orthorhombic Ag4Sr2SbAs3 in C222, tin substitutional on arsenic (8-fold site), 1/9 substitution by DFT (r2SCAN) → a 6.316 angstrom, b-axis length 6.365 angstrom, c 11.66 angstrom, average distance from the dopant site to its 8 nearest neighbors 3.033 angstrom, atomic volume change ΔΩ/Ω0 1.069 %
alpha-gallium sesquioxide, selenium substitutional on gallium, 1/16 substitution by hybrid DFT (HSE06) → a 5.019 angstrom, c 13.51 angstrom, average distance from the dopant site to its 6 nearest neighbors 2.248 angstrom, atomic volume change ΔΩ/Ω0 2.015 %
monoclinic Pd3IrGe2Si2 in Pm, copper substitutional on germanium (site 1 of 2), 1/8 substitution by DFT (r2SCAN) → a 5.614 angstrom, b-axis length 3.421 angstrom, c 6.311 angstrom, average distance from the dopant site to its 8 nearest neighbors 2.590 angstrom, atomic volume change ΔΩ/Ω0 -0.913 %
tetragonal Al4InLa5 in P4/mmm, lead substitutional on aluminum (site 2 of 2), 1/16 substitution by DFT (r2SCAN) → a 3.831 angstrom, c 19.48 angstrom, average distance from the dopant site to its 8 nearest neighbors 3.386 angstrom, atomic volume change ΔΩ/Ω0 0.794 %
monoclinic In2Ba4O in P21/m, nitrogen substitutional on oxygen, 1/4 substitution by DFT (r2SCAN) → a 8.492 angstrom, b-axis length 7.526 angstrom, c 9.251 angstrom, average distance from the dopant site to its 4 nearest neighbors 2.470 angstrom, atomic volume change ΔΩ/Ω0 0.345 %
Pb4SnS5 in C2/m, Cl substituting for S (next to 5 Pb and 1 Sn), 1 in 15 by DFT (r2SCAN) → a 13.97 angstrom, b-axis length 4.228 angstrom, c 10.39 angstrom, average distance from the dopant site to its 6 nearest neighbors 3.133 angstrom, atomic volume change ΔΩ/Ω0 1.471 %
monoclinic HgK2Cl4 in C2/m by hybrid DFT (HSE06) → a 14.49 angstrom, b-axis length 4.259 angstrom, c 7.975 angstrom, mass per unit volume 3.301 g/cm^3, average distance from each atom to its closest neighbor 2.769 angstrom, conventional unit-cell parameter β 120.7 °
tetragonal GaHg2CuTe4 in I-4 by DFT (r2SCAN) → a 6.324 angstrom, c 12.44 angstrom